First-principles data

According to binary-encounter-Bethe (BEB) theory on Hartree-Fock orbitals with an ωB97M-V threshold, gaseous RuCpMe(CO) (name: carbonyl(cyclopentadienyl)(methyl)ruthenium) (remark: not checked against measurements; Hartree-Fock's electronic state may differ from DFT's) has a total ionisation cross section σ_ion for 50 eV electrons of 20.0 Å², a total ionisation cross section σ_ion for 70 eV electrons of 21.4 Å², a total ionisation cross section σ_ion for 100 eV electrons of 21.1 Å², a total ionisation cross section σ_ion for 200 eV electrons of 17.1 Å², a total ionisation cross section σ_ion for 500 eV electrons of 10.2 Å² and a total ionisation cross section σ_ion for 1000 eV electrons of 6.23 Å².